First-principles data

ordered Mg0.5Cd0.5Se in P-4m2 was studied in r2SCAN+rVV10, where its lowest hole effective mass in any crystal direction equals 0.93 m_0, its maximum eigenvalue of the hole effective-mass tensor equals 1.14 m_0, its splitting between the spin-up and spin-down valence band maxima equals 0.00 eV and its energy separation between the highest and second-highest valence bands at the VBM k-point equals 0.00 eV.

TlCrO3 in Pnma was studied in r2SCAN+U+rVV10, where its lowest hole effective mass in any crystal direction equals 2.35 m_0, its maximum eigenvalue of the hole effective-mass tensor equals 4.96 m_0, its splitting between the spin-up and spin-down valence band maxima equals 0.00 eV and its energy separation between the highest and second-highest valence bands at the VBM k-point equals 0.14 eV.

Within r2SCAN+rVV10, Na2CN2 in C2/m is found to have a lowest hole effective mass in any crystal direction of 2.70 m_0, a maximum eigenvalue of the hole effective-mass tensor of 5.00 m_0, a splitting between the spin-up and spin-down valence band maxima of 0.00 eV and an energy separation between the highest and second-highest valence bands at the VBM k-point of 0.21 eV.

Within r2SCAN+rVV10, AgAlTeS in Cc is found to have a lowest hole effective mass in any crystal direction of 0.34 m_0, a maximum eigenvalue of the hole effective-mass tensor of 1.57 m_0, a splitting between the spin-up and spin-down valence band maxima of 0.00 eV and an energy separation between the highest and second-highest valence bands at the VBM k-point of 0.42 eV.

Within r2SCAN+rVV10, Ag2AlBS4 in I-4 is found to have a lowest hole effective mass in any crystal direction of 0.89 m_0, a maximum eigenvalue of the hole effective-mass tensor of 2.15 m_0, a splitting between the spin-up and spin-down valence band maxima of 0.00 eV and an energy separation between the highest and second-highest valence bands at the VBM k-point of 0.59 eV.

Within r2SCAN+U+rVV10, TmCrO3 in Pnma is found to have a lowest hole effective mass in any crystal direction of 3.36 m_0, a maximum eigenvalue of the hole effective-mass tensor of 4.03 m_0, a splitting between the spin-up and spin-down valence band maxima of 0.00 eV and an energy separation between the highest and second-highest valence bands at the VBM k-point of 0.22 eV.

Within r2SCAN+rVV10, ScInS3 in Cmc21 is found to have a lowest hole effective mass in any crystal direction of 0.35 m_0, a maximum eigenvalue of the hole effective-mass tensor of 1.54 m_0, a splitting between the spin-up and spin-down valence band maxima of 0.00 eV and an energy separation between the highest and second-highest valence bands at the VBM k-point of 0.34 eV.

Mg4ZnO5 in I4/m was studied in r2SCAN, where its lowest hole effective mass in any crystal direction equals 0.84 m_0, its maximum eigenvalue of the hole effective-mass tensor equals 14.54 m_0, its splitting between the spin-up and spin-down valence band maxima equals 0.00 eV and its energy separation between the highest and second-highest valence bands at the VBM k-point equals 0.50 eV.

Within r2SCAN+rVV10, Ge4Se9 in Pca21 is found to have a lowest hole effective mass in any crystal direction of 0.71 m_0, a maximum eigenvalue of the hole effective-mass tensor of 13.72 m_0, a splitting between the spin-up and spin-down valence band maxima of 0.00 eV and an energy separation between the highest and second-highest valence bands at the VBM k-point of 0.04 eV.

NaInGeSe4 in I-4 was studied in r2SCAN+rVV10, where its lowest hole effective mass in any crystal direction equals 1.46 m_0, its maximum eigenvalue of the hole effective-mass tensor equals 1.73 m_0, its splitting between the spin-up and spin-down valence band maxima equals 0.00 eV and its energy separation between the highest and second-highest valence bands at the VBM k-point equals 0.21 eV.

Within r2SCAN+rVV10, Y3BiS6 in P21/m is found to have a lowest hole effective mass in any crystal direction of 0.97 m_0, a maximum eigenvalue of the hole effective-mass tensor of 2.77 m_0, a splitting between the spin-up and spin-down valence band maxima of 0.00 eV and an energy separation between the highest and second-highest valence bands at the VBM k-point of 0.17 eV.

Within r2SCAN+rVV10, CdAlSbS in Cc is found to have a lowest hole effective mass in any crystal direction of 0.47 m_0, a maximum eigenvalue of the hole effective-mass tensor of 3.06 m_0, a splitting between the spin-up and spin-down valence band maxima of 0.00 eV and an energy separation between the highest and second-highest valence bands at the VBM k-point of 0.62 eV.